DFT results

crystal & space group & case & theory & remark & result \\
\hline
HgZn4SSe4 & R3m & +1% biaxial strain in the (10-10) plane & Stillinger-Weber (force field) & - & softest optical mode frequency at q = 0 (negative if unstable) 37.08 cm^-1 \\
Fe2As2O7 & C2/m & on the lattice of Fe2P2O7 & PBEsol & - & softest optical mode frequency at q = 0 (negative if unstable) -114.7 cm^-1 \\
Pd8Te & I4/mmm & -2% uniaxial strain along [001] & PBEsol & - & softest optical mode frequency at q = 0 (negative if unstable) 84.57 cm^-1 \\
MnSnF6 & Fm-3m & - & PBEsol & not the ground state; doubtful: two programs disagree under PBEsol & softest optical mode frequency at q = 0 (negative if unstable) -36.27 cm^-1 \\
SnSi3 & Cm & +3% biaxial strain in the (001) plane & SevenNet-0 (machine-learned potential) & - & softest optical mode frequency at q = 0 (negative if unstable) 66.96 cm^-1 \\
VNiSb & F-43m & at 2.5 GPa & PBEsol & - & softest optical mode frequency at q = 0 (negative if unstable) 210.4 cm^-1 \\
TlHF2 & R-3m & -0.5% uniaxial strain along [0001] & PBEsol & - & softest optical mode frequency at q = 0 (negative if unstable) 76.19 cm^-1; average high-frequency dielectric constant 2.464; direction-averaged n(0) 1.570; signed birefringence (n_ε − n_ω) -0.032 \\
GaAlB2N4 & Amm2 & -2.25% biaxial strain in the (001) plane, other dimensions held & PBEsol & - & softest optical mode frequency at q = 0 (negative if unstable) 193.1 cm^-1 \\
L12 Pt3Ti & Pm-3m & - & HSE06 & - & softest optical mode frequency at q = 0 (negative if unstable) 101.8 cm^-1 \\
TaNbTiSi6 & P2 & - & PBEsol & - & softest optical mode frequency at q = 0 (negative if unstable) 115.7 cm^-1; electron-phonon coupling parameter 0.175; electron mean free path at 300 K 19.07 nm \\
FeRuSi8 & Cmmm & - & PBEsol & - & softest optical mode frequency at q = 0 (negative if unstable) -72.11 cm^-1 \\
Ca2AlBiO6 & I4/m & - & SevenNet-0 (machine-learned potential) & - & softest optical mode frequency at q = 0 (negative if unstable) -152.4 cm^-1 \\